DFT results

HfTaC2 in R-3m by r²SCAN+rVV10 => bulk modulus 298 GPa
Zr2AlSi in Amm2 by r2SCAN => bulk modulus 129 GPa
Fe3Co4Si in I-4m2 by r2SCAN => bulk modulus 193 GPa
AgHg2InTe4 in I-4 by r²SCAN+rVV10 => bulk modulus 44 GPa
Nb15VN20 in Cm by LDA => bulk modulus 305 GPa
ZrTaC2 in R-3m by LDA => bulk modulus 302 GPa
CsK3Li12Si4O16 in I4/m by r2SCAN => bulk modulus 69 GPa
Ta4Al2C in Fd-3m by r2SCAN => bulk modulus 220 GPa